Calculated properties

[r2SCAN] interstitial O in amorphous In-Zn oxide (In:Zn = 1:5), at a site where it rests at charge 0 as a peroxide ion, with O bonded to Zn at 2.05 Å, In at 2.39 Å, and O bonded to Zn at 2.03 Å, Zn at 2.22 Å, Fermi level at the conduction band minimum, against ½O2 (remark: a learned potential made the glass; not checked against measurements, and a related check on crystals missed; a single hole may be bound too weakly; one site in one model): E_f (q = -1) = 0.32 eV
[RPBE//rev-vdW-DF2] CH3C(CH2)NC(CH3)NC(CH2)CH3 adsorbed on Ni-terminated δ-Ni2Si(100) (axes b < a < c) (remark: the same calculation in rev-vdW-DF2 missed its lab check): energy of formation from CH4(g), NH3(g) and H2(g) = 9.78 eV
[r²SCAN+rVV10//rev-vdW-DF2] SiHF2 on Co/Si-terminated CoSi2(110) (remark: the same calculation in rev-vdW-DF2 missed its lab check): energy of formation from HF(g), SiH4(g) and H2(g) = -3.73 eV
[HISS] one N atom replacing one O atom in amorphous In-Ga-Zn oxide (In:Ga:Zn atomic ratio 5:1:3), at an O site originally bonded to In at 2.07 Å, Zn at 2.15 Å, In at 2.23 Å, In at 2.34 Å, Fermi level at the conduction band minimum, against ½N2 and ½O2 (remark: a learned potential made the glass; not checked against measurements, and a related check on crystals missed; a single hole may be bound too weakly; one site in one model; may include the glass's own relaxation): E_f (q = 0) = 4.51 eV
[rev-vdW-DF2] CH2C(O)CHN(CH2)CH2O* on Cu(111) (remark: this method missed its lab check): formation energy ΔE_f with respect to gaseous CH4, H2O, NH3 and H2 = 7.18 eV
[DD-PBE0] oxygen interstitial defect in a-In-Ga-O, In/Ga = 3/1, site hosting a peroxide anion at net defect charge 0, cation–O distances 1.95 Å (Ga) and 2.22 Å (In) for one atom, 1.93 Å (Ga) and 2.33 Å (In) for the other, electron chemical potential at the CBM, ½O2 reference state (remark: a learned potential made the glass; not checked against measurements, and a related check on crystals missed; one site in one model): E_f (q = 0) = 1.08 eV, E_f (q = -2) = -0.50 eV
[optB88-vdW//rev-vdW-DF2] COOH adsorbed on Mo(110) precovered with 10.7 O per nm², 1.12 nm² cell (remark: the same calculation in rev-vdW-DF2 missed its lab check on clean surfaces; the layer has a lower arrangement that the search missed): energy of formation from H2O(g), CH4(g) and H2(g) = 0.64 eV, change in adsorbate binding energy from the clean surface (positive = weakened, negative = strengthened) = 0.13 eV
[r²SCAN+rVV10//rev-vdW-DF2] SiH2* on Ir(211) (remark: the same calculation in rev-vdW-DF2 missed its lab check; some starts fell apart, so it may be short-lived): energy of formation from SiH4(g) and H2(g) = -2.10 eV
[RPBE//rev-vdW-DF2] CH2CN* on W(110) (remark: the same calculation in rev-vdW-DF2 missed its lab check): energy of formation from CH4(g), NH3(g) and H2(g) = 2.00 eV
[r²SCAN+rVV10//rev-vdW-DF2] Ru(CH2CHCHCH)(PhEt) adsorbed on Ru(10-11), PhEt: ethylbenzene (remark: the same calculation in rev-vdW-DF2 missed its lab check): formation energy relative to Ru(s), CH4(g) and H2(g) = 9.61 eV
[HSE06] single Cl-for-O substitution in a low-density model of amorphous InGaZnO4 at 5.24 g/cm³, O site originally coordinated by two Ga (1.81, 1.86 Å) and one Zn (2.00 Å), Fermi level at the CBM, referenced to ½Cl2 and ½O2 (remark: a learned potential made the glass; not checked against measurements; one site in one model): E_f (q = +1) = 1.65 eV
[RPBE//rev-vdW-DF2] CHCHC adsorbed on Ni/Si-terminated NiSi(111) (remark: the same calculation in rev-vdW-DF2 missed its lab check): energy of formation from CH4(g) and H2(g) = 4.32 eV